At the r²SCAN level, orthorhombic BaSr₂Ag in Cmcm shows a field gradient Vzz (Ba) of -5.36 ×10²¹ V/m², a field gradient's asymmetry (Ba) of 0.48, a quadrupole coupling size (Ba) of 30.6 MHz, a highest NQR line (Ba) of 15.9 MHz, a field gradient Vzz (Sr) of 1.05 ×10²¹ V/m² and a field gradient's asymmetry (Sr) of 0.40. According to r2SCAN+U, Na2CoPt2O6 in C2/m has a field gradient Vzz (Na) of -0.57 ×10²¹ V/m², a field gradient's asymmetry (Na) of 0.17, a quadrupole coupling size (Na) of 1.44 MHz, a highest NQR line (Na) of 0.723 MHz, a field gradient Vzz (Co) of 11.2 ×10²¹ V/m² and a field gradient's asymmetry (Co) of 0.15.